Simulation summary

crystal & symmetry & case & theory & remark & result \\
\hline
bare Ru(0001) & - & reaction RuO4 → RuO3* + O* at a full inhibitor layer of 3-hexyne (bound by hexyne → C6H9* + ½ H2; 3.2 per nm²), 1.57 nm² cell & r²SCAN+rVV10 & not checked against measurements & energy of the adsorbed products relative to the separated reactants -3.90 eV \\
T-phase (P42/nmc) HfO$_{2}$ (101) film with 5 layers of metal ions and vacuum on both sides & - & indexed on a 3.6 × 3.6 × 5.2 Å cell, with 4 H2O taken up on each face per 45 Å² cell & LDA on r²SCAN+rVV10 geometries & not checked against measurements; it may have no barrier to the lower form; some molecules are loosely bound and turn easily; sensitive to the arrangement of H; only metastable & size of the vacuum-level shift from one face to the other 0.20 eV \\
underdense amorphous InGaZnO$_{4}$ of density 4.75 g/cm³ & - & O atom (neighbours Zn at 1.85 Å (which has 3 O), In at 2.08 Å (6 O), In at 2.12 Å (5 O); 2.79 Å from the defect) at interstitial H (charge 0; as H on metal; nearest metals Zn at 1.7 Å, Ga at 2.0 Å, Zn at 3.3 Å, Zn at 3.7 Å and In at 3.7 Å) & HSE06 on r²SCAN geometries & a learned potential made the glass; the structure isn't a minimum in HSE06; this form is never the stable one in HSE06 & s-like net spin within the atom's PAW radius 0.003 electrons; n$_{p}$↑ − n$_{p}$↓ within the atomic PAW sphere 0.097 electrons \\
α-quartz silica & P3$_{2}$21 & Mg-on-Si substitution next to an As-on-Si substitution (Mg$_\text{Si}$–As$_\text{Si}$), charge 0, spin 1/2, about C1 symmetry, nucleus: O with 1 Si at 1.61 Å and 1 Mg at 1.87 Å, 2.57 Å from the atom with the most spin & r²SCAN on HSE06 geometries & HSE06, which gave the structure, may spread the hole too far; in a test radical the isotropic part was over 25% off the all-electron value & ¹⁷O isotropic hyperfine coupling constant -55.7 MHz; anisotropic ¹⁷O hyperfine coupling constant b (A∥ = a + 2b) -60.5 MHz \\
2H-WS2 & P63/mmc & Co on W's site & DFT-HSE06 & this method missed its lab check & most positive stable charge state 0.00 e; lowest stable charge state -2 e \\
Ru(EtCp)2 adsorbed on Al-terminated RuAl(100) & - & - & rev-vdW-DF2 & this method missed its lab check on binding energies & harmonic-oscillator adsorption free energy at 10 Pa, 200 °C 0.60 eV; harmonic-oscillator adsorption free energy at 10 Pa, 300 °C 0.88 eV; harmonic-oscillator adsorption free energy at 10 Pa, 400 °C 1.14 eV \\
tetragonal (P42/nmc) HfO2 with Gd on 6.25% of the cation sites and compensating vacancies on 1.56% of the O sites & - & clamped to the polar phase's (001) plane at 0% biaxial strain, in its own lowest orientation, one quasi-random Hf30Gd2O63 cell & DFT-PBEsol & not checked against measurements; the tetragonal cell is distorted, and is tetragonal only on average & mean optical dielectric constant 5.06 \\
a-In–Ga–Zn–O with cation ratio In:Ga:Zn = 4:1:1 & - & O atom (bonded to 1 In and 2 Ga at 1.84 to 2.22 Å), defect-free, quenched sample 2 & DFT-r2SCAN & such values missed their lab check; a learned potential made the glass & oxygen-17 quadrupolar coupling C_Q 4.18 MHz; electric-field-gradient (EFG) asymmetry η 0.80 \\
gas-phase dissociation 2-C4F6 → CF3CCCF2 + F & - & parent molecule: hexafluoro-2-butyne & B2GP-PLYP-D3(BJ)//ωB97X-D3(BJ) & not checked against measurements & 0 K bond dissociation energy 4.88 eV \\
a-Al$_{2}$SiO$_{5}$ & - & reaction Si-O + H2O → Si-OH + H-O of one molecule with one Si-O bond, at one 1.6 Å bond picked as typical, with the attacked Si bonded to 4 O, and the leaving O to 2 Si at an angle of 137° to the bond & r²SCAN on r²SCAN+rVV10 geometries & the same calculation in r2SCAN+rVV10 missed its lab check on reaction energies; a learned potential made the glass; other bonds change too; the search is unsure in glasses with a metal; the attacked bond doesn't fully break & E(product) − E(empty glass) − E(free molecule) 1.00 eV \\
otherwise H-covered Si(001)-2×1, calculated in a cell of four dimers & - & reaction Cl* + H* → HCl(g) (recombinative desorption) at the two atoms of one dimer (Si-Cl and Si-H), 1.18 nm² cell & HSE06-D3(BJ)//r²SCAN+rVV10 with a CCSD(T) cluster correction & not checked against measurements & net reaction energy to the desorbed, separated products 2.99 eV \\
dissociation of adsorbed SiClI$_{2}$ into SiClI* and I* on Si-terminated CoSi$_{2}$(111) & - & - & r²SCAN+rVV10//rev-vdW-DF2 & not checked against measurements & ΔE$_{rxn}$ (species adsorbed separately) -0.59 eV \\
*CH$_{2}$CO → *CH$_{2}$C + *O over Mo(321) & - & - & optB88-vdW//rev-vdW-DF2 & the same calculation in rev-vdW-DF2 missed its lab check & energy barrier for the surface reaction from the adsorbed initial state 0.31 eV; E$_{TS}$ − E(gas-phase reactant) -2.55 eV \\
amorphous In-Ga-Zn oxide (In:Ga:Zn = 2:1:2) & - & O atom (bonded to 1 In, 1 Ga and 2 Zn; 2.95 Å from the defect) at an O vacancy holding two H (charge 0; as two H on metals; the missing O was bonded to 2 In, 1 Ga and 1 Zn; nearest metals Zn at 1.9 Å, In at 2.2 Å, Ga at 2.3 Å, In at 2.6 Å and Zn at 3.1 Å) & HSE06 on r²SCAN geometries & such values missed their lab check; a learned potential made the glass; includes a lasting rearrangement of the glass & oxygen-17 quadrupolar coupling C_Q -2.25 MHz \\
reactant complex of the gas-phase reaction HN(CH3)2 + Si(NH2)(OSiH3)3 → NH3 + Si(OSiH3)3(N(CH3)2) & - & singlet; second reactant: a molecular model of an amino group on oxide; surface modeled: silicon oxynitride & ωB97X-D3(BJ) & - & distance between the Si and N atoms that become bonded in the reaction 3.28 Å; Mayer bond order of the Si–N bond formed in the reaction 0.00 \\
amorphous In-Ga oxide (In:Ga = 3:1) & - & In atom (bonded to 6 O; 3.80 Å from the defect) at interstitial H (charge +1; as a hydroxyl; nearest metals Ga at 2.4 Å, In at 2.5 Å, Ga at 2.5 Å, In at 2.6 Å and In at 3.3 Å) & HSE06 on r²SCAN geometries & such values missed their lab check, which had only other elements; a learned potential made the glass & nuclear quadrupole interaction constant C_Q(¹¹⁵In) -258 MHz \\